Computed values

When an ordered monolayer of the thiol C4H10S (R-SH → RS* + ½ H2, R = butyl) on bare Ag(111) surface (3.97 molecules/nm², 2 per cell) is calculated with optB88-vdW on rev-vdW-DF2 geometries (remark: not checked against measurements; noisy by about 0.05 eV), the work function of the bare surface is 4.81 eV.

When an O vacancy (charge +1; the missing O was bonded to 1 In, 1 Ga and 2 Zn; nearest metals Ga at 1.8 Å, In at 2.3 Å, Zn at 2.3 Å, Zn at 2.5 Å and Zn at 3.4 Å) in a-In–Ga–Zn–O with cation ratio In:Ga:Zn = 4:1:1 is calculated with HSE06 (remark: not checked against measurements; a learned potential made the glass; it may ionize in a larger cell), the energy of charge state q minus the mean energy of states q−1 and q+1 (q is never stable when positive) is 0.57 eV.